Q: What does HSE06//r2SCAN+rVV10 give for the reaction 1/2 O2(g) → O(surface) on 21.7 O per nm² adsorbed on fully Cl-capped Ge(111) (one Cl on every topmost Ge) (1.25 nm² slab cell) (remark: r2SCAN+rVV10 missed its lab check on metals; a rebuilt layer, which a real surface needn't reach)?
A: The mean reaction energy between zero coverage and this coverage is -2.38 eV and the coverage-averaged reaction energy, 14.4 nm⁻² → this coverage is -2.64 eV.